DFT results

Calculations on zinc-blende AlAs [F-43m] (at 6 GPa) with PBE+D3 yield a m_e* of 0.30 m0. In experiments on AlAs (F-43m) at ambient pressure, the electron mass is 0.35 m_e (density-of-states, approximate).